| crystal | case | method | remark | result |
|---|---|---|---|---|
| clean (110) surface of tungsten | reaction Hf(MeCp)2Me(OMe) → C14H19HfO* + H* (by C-H scission; Hf(MeCp)2Me(OMe) = methoxo(methyl)bis(methylcyclopentadienyl)hafnium) at a full inhibitor layer of 3-hexyne (bound by hexyne → C6H9* + ½ H2; 3.4 per nm²), less one molecule per cell,, A = 1.48 nm² per cell | r²SCAN+rVV10 | an unconfirmed saddle | reacting C–H bond distance at the saddle point 1.64 Å; reacting H–W bond distance at the saddle point 1.87 Å; reacting C–W bond distance at the saddle point 2.48 Å |
| clean (0001) surface of ruthenium | reaction Hf(OiPr)4 → C12H27HfO4* + H* (by C-H scission; Hf(OiPr)4 = tetraisopropoxohafnium) at a full inhibitor layer of aniline (bound by aniline → C6H6N* + ½ H2; 1.9 per nm²), less one molecule per cell,, A = 1.57 nm² per cell | r²SCAN+rVV10 | - | reacting C–H bond distance at the saddle point 1.54 Å; reacting H–Ru bond distance at the saddle point 1.66 Å; reacting C–Ru bond distance at the saddle point 2.40 Å |